DFT results

Sn$_{3}$GeO$_{8}$ [Pmmm] ((010) plane strained biaxially by -1%) was studied in PBEsol, where its mean atomic volume equals 11 Å3/atom.

Within r²SCAN, Co$_{3}$NiGe$_{4}$ [C2/m] is found to have a Debye temperature from elastic wave velocities of 456.6 K.

SiGe [P-4m2] was studied in AM05, where its energy at which optical absorption first reaches 10 per micrometre equals 1.854 eV, its reflectance (589 nm) equals 47.81 %, its n(589 nm) equals 5.215, its extinction coefficient k at 589 nm equals 1.159, its n(193 nm) equals 0.740 and its extinction coefficient k at 193 nm equals 2.619.

Within MACE-MPA-0 (machine-learned potential), Sn$_{5}$SeTe$_{4}$ [R-3m] is found to have an arithmetic mean of the Voigt and Reuss shear moduli of 20.62 GPa, a Hill Young's modulus E$_{H}$ of 52.60 GPa, a C$_{11}$ of 65.97 GPa, a C$_{12}$ of 21.15 GPa, a C$_{13}$ of 31.01 GPa and a C$_{33}$ of 53.24 GPa.